Computed values

[r2SCAN+rVV10] HgBa2TeO6 [R-3]: magnetic moment per atom = 0.00 μB per atom
[DFT (r2SCAN)] RbMgGaF6 [F-43m]: magnetic moment per atom = 0.00 μB per atom
[DFT (r2SCAN)] Ga3Al2P5 [Cmc21]: magnetic moment per atom = 0.00 μB per atom
[DFT (r2SCAN)] Ni5V [C2/m] (remark: the magnetic order is undecided): magnetic moment per atom = 0.29 μB per atom
[DFT (r2SCAN)] PbTl2Pd9 [P4/mmm]: magnetic moment per atom = 0.00 μB per atom
[DFT (r2SCAN)] Fe2USi2 [I4/mmm]: magnetic moment per atom = 0.43 μB per atom
[DFT (r2SCAN)] Pt2RhNi2 [P4/m]: magnetic moment per atom = 0.71 μB per atom
[DFT (r2SCAN)] Ga2MgCaC6 [P6mm]: magnetic moment per atom = 0.00 μB per atom
[DFT (r2SCAN)] Ru4LuB4 [I4_1/acd]: magnetic moment per atom = 0.00 μB per atom
[DFT (r2SCAN)] Al3Pt [P6_3/mmc]: magnetic moment per atom = 0.00 μB per atom
[DFT (r2SCAN)] V2Si2O9 [Cm]: magnetic moment per atom = 0.00 μB per atom
[DFT (r2SCAN)] ThCo2GaGe [I4mm]: magnetic moment per atom = 0.00 μB per atom
[r2SCAN+rVV10] Ga3HgTe2 [P3m1]: magnetic moment per atom = 0.00 μB per atom
[DFT (r2SCAN)] chalcopyrite-type NaPN2: magnetic moment per atom = 0.00 μB per atom
[r2SCAN+rVV10] ScBa3Te2S3 [P6_3/mcm]: magnetic moment per atom = 0.00 μB per atom
[r2SCAN+rVV10] Pt2Ba2SiI2 [I4/mmm]: magnetic moment per atom = 0.00 μB per atom
[DFT (r2SCAN)] PbBiO5P [P-1]: magnetic moment per atom = 0.00 μB per atom
[hybrid DFT (HSE06)] BiTl [Pm-3m]: magnetic moment per atom = 0.00 μB per atom
[DFT (r2SCAN)] GaFrF4 [I4_1/a]: magnetic moment per atom = 0.00 μB per atom
[DFT (r2SCAN)] AlSrNaTeO6 [I-4]: magnetic moment per atom = 0.00 μB per atom
[DFT (r2SCAN)] NaBH4 (sodium borohydride) [P4_2/nmc]: magnetic moment per atom = 0.00 μB per atom
[DFT-PBEsol] PtIrHo2 [P4/mmm] (remark: 4f moments left out): magnetic moment per atom = 0.00 μB per atom
[DFT (r2SCAN)] ErKS2 [R-3m] (remark: 4f moments left out): magnetic moment per atom = 0.00 μB per atom
[DFT (r2SCAN)] RbNa2VO4 [I-42m]: magnetic moment per atom = 0.00 μB per atom
[vdW-DF-cx] Ac2TlI2 [P-3m1]: magnetic moment per atom = 0.00 μB per atom
[r2SCAN+rVV10] ZrHfYb2Sb2 [P-4m2]: magnetic moment per atom = 0.00 μB per atom
[r2SCAN+D4] ThSbCl [P4/nmm]: magnetic moment per atom = 0.00 μB per atom
[DFT-PBE] cubic Laves phase Mg2Pr (remark: 4f moments left out): magnetic moment per atom = 0.00 μB per atom
[DFT (r2SCAN)] InBiBa2O6 [Fm-3m]: magnetic moment per atom = 0.00 μB per atom
[r2SCANh] KPbBiF6 [P-6]: magnetic moment per atom = 0.00 μB per atom
[r2SCAN+rVV10] Cu2ThGe2 [I4/mmm]: magnetic moment per atom = 0.00 μB per atom
[r2SCAN+rVV10] AlTl2LiF6 [Fm-3m]: magnetic moment per atom = 0.00 μB per atom